DFT results

Calculations on CdB5O7F3 (space group Cmc21, orthorhombic) with r²SCAN yield a principal EFG component Vzz at the Cd site of -2.84 ×10²¹ V/m² and a Cd quadrupolar asymmetry parameter ηQ of 0.79.

With r2SCAN+U, we obtain for MoNaH2F8 (space group Cccm, orthorhombic) an atomic volume of 13.1 Å3/atom.

With r²SCAN, we obtain for TaMnCoAl (space group F-43m) a closest Mn–Al contact distance of 2.55 Å, a closest Ta–Co contact distance of 2.55 Å and a closest Ta–Mn contact distance of 2.55 Å.

With r²SCAN, we obtain for UAsSe (space group P4/nmm) a L* of 63, a color coordinate a* of 12, a b* of 0.00 and a C* of 12.

With r²SCAN, we obtain for CaMgGe (space group Pnma) a band gap pressure coefficient of -11.5 meV/GPa, a calculated slope of Eg versus the natural logarithm of volume of 0.59 eV, a calculated logarithmic volume derivative of the minimum direct bandgap of 1.42 eV and a bulk modulus of 51.1 GPa.

With r²SCAN, we obtain for MgPtZn (space group P-6m2) an imaginary part of the interband dielectric function at 0.5 eV of 3.7, an imaginary part of the interband dielectric function at 0.75 eV of 2.5, an imaginary part of the interband dielectric function at 1 eV of 6.2, an imaginary part of the interband dielectric function at 1.25 eV of 22, an imaginary part of the interband dielectric function at 1.5 eV of 21 and an imaginary part of the interband dielectric function at 2 eV of 17.

Calculations on TaHf4N4 (space group I4/m, tetragonal) with r²SCAN (remark: metallic, and in good metals electrons carry most of the heat) yield a bulk-to-shear modulus ratio of 1.66, a longitudinal sound velocity of 5.81 km/s, a shear-wave speed cs of 3.35 km/s, an average sound velocity of 3.72 km/s, a θ_Debye of 478 K and a glass limit of κ_lat of 1.3 W/(m·K).

With r²SCAN, we obtain for MgPdPtSn (space group F-43m) a DOS at the Fermi level (SOC included) of 0.34 per eV per atom.